Computed values

AlGaInSc (Pmmm) by DFT-PBEsol → N(E) within ~0.2 eV of E_F 0.428 states/eV per atom
TiW2Ta (Imm2) by DFT-PBEsol → formation energy -0.07 eV atom⁻¹
Pb3As4 (P-43m) by TPSS → N(E) within ~0.2 eV of E_F 0.187 states/eV per atom
In4S2Te3Se (P1), +1% biaxial strain in the (010) plane by DFT-PBEsol → strain-induced change in total energy 0.681 meV/atom, average of the two in-plane principal stresses (tension taken as positive) 0.345 GPa